Simulation summary

formula & space group & case & functional & remark & result & measured \\
\hline
ordered Cd0.5Hg0.5Se & P3m1 & +1.2% uniaxial strain parallel to [1-100] & PET-OMAD-S (machine-learned potential) & - & softest optical mode frequency at q = 0 (negative if unstable) 23.86 1/cm & - \\
ordered W0.5Mo0.5SSe & P3m1 & - & r2SCAN+D3(BJ) & - & V/N 19.1 Å^3/atom & - \\
aluminium orthophosphate (AlPO4) & P2_1 & biaxial ε∥ = -3%, (010) plane & MACE-MPA-0 (machine-learned potential) & - & E_strained − E_unstrained 5.039 meV atom⁻¹; average in-plane normal stress (+ tensile, − compressive) -1.701 GPa & - \\
potassium magnesium lutetium nitride (KMgLuN2) & P-4m2 & P = 3 GPa & HSE06@PBE & - & computed electronic band gap 2.42 eV & - \\
ordered Sn0.5Si0.5O2 & Cmmm & biaxial ε∥ = +1%, (001) plane & PBEsol & - & softest optical mode frequency at q = 0 (negative if unstable) 141.3 1/cm; average high-frequency dielectric constant 4.121; directionally averaged long-wavelength refractive index 2.030 & - \\
PbZnS2 & P3m1 & - & rVV10 & - & computed electronic band gap 0.68 eV & - \\
ordered PdTe0.5Se1.5 & Pc & biaxial ε∥ = -3%, (001) plane & optB86b-vdW & - & density of states within about 0.4 eV of the Fermi energy 0.506 states/eV per atom & - \\
TiSiC2 & P63mc & -1.5% biaxial strain in the (0001) plane & LDA & - & me* 0.33 mₑ & - \\
ordered Hf0.25Zr0.75O2 & Amm2 & +1% equibiaxial strain in (010), other strain components zero & rSCAN & doubtful & hole effective mass (harmonic mean over directions) 1.542 mₑ & - \\
Ru-Rh-Ni-Al compound Ru2RhNiAl4 & R-3m & - & PBEsol & - & density of states within about 0.2 eV of the Fermi energy 0.189 states/eV per atom & - \\
rock-salt ZrN & Fm-3m & +1% uniaxial strain along [111] & rSCAN & - & computed electronic band gap 0.00 eV & unstrained ZrN (NaCl type, Fm-3m): band gap 0 eV (a metal, no gap) \\
Ta2W3N5 & Cm & +3% biaxial strain in the (010) plane, other dimensions held & MACE-MPA-0 (machine-learned potential) & - & E_strained − E_unstrained 41.86 meV atom⁻¹; average in-plane normal stress (+ tensile, − compressive) 19.37 GPa & - \\